Simulation summary

Task: estimate the MACE-MPA-0 (machine-learned potential) result for ZrCoZn (Cmcm) (-0.8% uniaxial strain along [001]).
Answer: E(ε) − E(0) 0.485 meV/atom and uniaxial tensile stress (negative in compression) -1.267 GPa

Q: What does DFT (r2SCAN) give for tetragonal strontium tin telluride (Sr₄SnTe₅) (I4/mmm) (uniaxial [001] strain of -1.5%)?
A: The E(ε) − E(0) is 2.313 meV/atom and the uniaxial tensile stress (negative in compression) is -1.385 GPa.

Q: What does DFT (r2SCAN) give for rock-salt magnesium selenide (uniaxial [111] strain of -1%)?
A: The E(ε) − E(0) is 0.767 meV/atom and the uniaxial tensile stress (negative in compression) is -1.184 GPa.

Q: What does r2SCAN+SOC give for hexagonal molybdic anhydride (MoO₃) (P6₃) (biaxial ε∥ = +1.2%, (101̄0) plane)?
A: The E(ε) − E(0) is 2.010 meV/atom and the average in-plane stress (tensile positive) is 2.154 GPa.

Q: What does SevenNet-0 (machine-learned potential) give for tetragonal Ga₄PAs₂Sb (I4̄) (uniaxial [110] strain of -3%)?
A: The E(ε) − E(0) is 4.349 meV/atom and the uniaxial tensile stress (negative in compression) is -1.912 GPa.

Q: What does AM05 give for tetragonal NaLiSrSiO₄ (I4̄) (biaxial ε∥ = -3%, (001) plane)?
A: The E(ε) − E(0) is 9.884 meV/atom and the average in-plane stress (tensile positive) is -4.345 GPa.

Task: estimate the PET-MAD-S 1.6 (machine-learned potential) result for monoclinic AlIn₃P₃Sb (Pm) (uniaxial [100] strain of -2.4%).
Answer: E(ε) − E(0) 2.459 meV/atom and uniaxial tensile stress (negative in compression) -1.218 GPa

Task: estimate the r2SCAN+rVV10 result for rhombohedral cadmium zinc indium oxide (CdZnIn₄O₈) (R3m) (biaxial ε∥ = -0.8%, (0001) plane).
Answer: E(ε) − E(0) 1.384 meV/atom and average in-plane stress (tensile positive) -2.118 GPa

Task: estimate the DFT (PBEsol) result for monoclinic InGa₂BSb₄ (Pm) (biaxial ε∥ = +2%, (001) plane).
Answer: E(ε) − E(0) 7.206 meV/atom and average in-plane stress (tensile positive) 2.076 GPa

Task: estimate the MACE-MPA-0 (machine-learned potential) result for wurtzite indium monophosphide (uniaxial [112̄0] strain of -1.6%).
Answer: E(ε) − E(0) 1.609 meV/atom and uniaxial tensile stress (negative in compression) -1.215 GPa

Task: estimate the DFT-LDA result for Cd3Hg2Se5 (I-4m2) (+2% uniaxial strain along [100], other dimensions held).
Answer: E(ε) − E(0) 2.783 meV/atom and uniaxial tensile stress (negative in compression) 1.605 GPa

Q: What does GFN1-xTB (tight binding) give for wurtzite indium mononitride (P6₃mc) (applied [11̄00]–[0001] shear of +4.5%)?
A: The E(ε) − E(0) is 2.530 meV/atom and the τ_shear is 1.033 GPa.

Q: What does DFT (r2SCAN) give for trigonal TaNbSi₂C₄ (P3m1) (biaxial ε∥ = -4.5%, (101̄0) plane)?
A: The E(ε) − E(0) is 73.96 meV/atom and the average in-plane stress (tensile positive) is -22.47 GPa.

Task: estimate the PET-OMat-S (machine-learned potential) result for Zn2AlBiO6 (R3) (-2% biaxial strain in the (11-20) plane).
Answer: E(ε) − E(0) 6.960 meV/atom and average in-plane stress (tensile positive) -5.087 GPa

Task: estimate the DFT (r2SCAN) result for low-pressure magnesium boronitride (biaxial ε∥ = -3%, (0001) plane).
Answer: E(ε) − E(0) 18.13 meV/atom and average in-plane stress (tensile positive) -8.102 GPa

Task: estimate the optB88-vdW result for chalcopyrite silver gallium disulfide (I4̄2d) (biaxial ε∥ = -1.5%, (001) plane).
Answer: E(ε) − E(0) 1.658 meV/atom and average in-plane stress (tensile positive) -0.838 GPa

Task: estimate the AM05 result for tetragonal Pb₄SSe₂Te (P4/mmm) (biaxial ε∥ = -1%, (001) plane).
Answer: E(ε) − E(0) 2.609 meV/atom and average in-plane stress (tensile positive) -1.391 GPa

Task: estimate the DFT (PBEsol) result for trigonal barium zinc oxide (BaZnO₂) (P3₁21) (-3% [11̄00] uniaxial strain, lateral dimensions fixed).
Answer: E(ε) − E(0) 6.646 meV/atom and uniaxial tensile stress (negative in compression) -4.409 GPa

Task: estimate the DFT (PBEsol) result for rhombohedral Mg₂Zn₃SSe₄ (R3m) (biaxial ε∥ = -1.6%, (101̄0) plane).
Answer: E(ε) − E(0) 3.701 meV/atom and average in-plane stress (tensile positive) -1.617 GPa

Task: estimate the SevenNet-0 (machine-learned potential) result for monoclinic tin silicide (SnSi₃) (Cm) (biaxial ε∥ = +1.5%, (001) plane).
Answer: E(ε) − E(0) 3.579 meV/atom and average in-plane stress (tensile positive) 1.608 GPa

Q: What does DFT (PBEsol) give for monoclinic potassium fluoroselenite (KSeO₂F) (P2₁/m) (uniaxial [100] strain of -0.8%)?
A: The E(ε) − E(0) is 0.149 meV/atom and the uniaxial tensile stress (negative in compression) is -0.327 GPa.

Task: estimate the SevenNet-l3i5 (machine-learned potential) result for rhombohedral Sb₃Se₂ (R3̄m) (biaxial ε∥ = -1.2%, (0001) plane).
Answer: E(ε) − E(0) 1.591 meV/atom and average in-plane stress (tensile positive) -0.742 GPa

Q: What does DFT (PBEsol) give for orthorhombic barium silver tin sulfide (BaAg₂SnS₄) (I222) (uniaxial [010] strain of -2.4%)?
A: The E(ε) − E(0) is 1.345 meV/atom and the uniaxial tensile stress (negative in compression) is -0.750 GPa.

Q: What does DFT (r2SCAN) give for trigonal InAuNiSn intermetallic (P3m1) (biaxial ε∥ = +0.75%, (112̄0) plane) (remark: doubtful)?
A: The E(ε) − E(0) is 0.805 meV/atom.

Q: What does r2SCAN+rVV10 give for tiemannite (mercury(II) selenide) (uniaxial [111] strain of -1%)?
A: The E(ε) − E(0) is 0.477 meV/atom and the uniaxial tensile stress (negative in compression) is -0.514 GPa.

Q: What does HISS give for monoclinic lanthanum indium bismuth telluride (LaIn₂BiTe₄) (P2/m) (biaxial ε∥ = +3.6%, (001) plane)?
A: The E(ε) − E(0) is 14.66 meV/atom and the average in-plane stress (tensile positive) is 1.698 GPa.

Task: estimate the DFT (r2SCAN) result for rock-salt stannous selenide (uniaxial [110] strain of -1.2%).
Answer: E(ε) − E(0) 0.776 meV/atom and uniaxial tensile stress (negative in compression) -0.742 GPa

Q: What does PET-OMAD-S (machine-learned potential) give for tetragonal yttrium zinc germanide (YZn₂Ge) (P4/mmm) ((001)-plane biaxial strain: +2.4%, cell clamped out of plane)?
A: The E(ε) − E(0) is 12.49 meV/atom and the average in-plane stress (tensile positive) is 4.356 GPa.

Task: estimate the DFT (r2SCAN) result for monoclinic Sn₃Si₅GeC₃ (Cm) (biaxial ε∥ = +3%, (001) plane).
Answer: E(ε) − E(0) 24.09 meV/atom and average in-plane stress (tensile positive) 6.653 GPa

Q: What does rigid-ion Morse (force field) give for orthorhombic zirconium orthogermanate (ZrGeO₄) (Cmmm) (-2.25% [100] uniaxial strain, lateral dimensions fixed)?
A: The E(ε) − E(0) is 9.560 meV/atom and the uniaxial tensile stress (negative in compression) is -12.72 GPa.

Task: estimate the DFT (PBEsol) result for tetragonal AgBiOTe (P4/nmm) (applied [001]–[110] shear of +0.75%).
Answer: E(ε) − E(0) 0.126 meV/atom, τ_shear 0.264 GPa and electronic DOS in a window of about ±0.2 eV centered on the Fermi energy 0.061 states/eV per atom

Q: What does DFT (PBEsol) give for tetragonal SrLu₂S₂H₄ (I4/mmm) (+1% [100] uniaxial strain, lateral dimensions fixed)?
A: The E(ε) − E(0) is 0.714 meV/atom and the uniaxial tensile stress (negative in compression) is 1.613 GPa.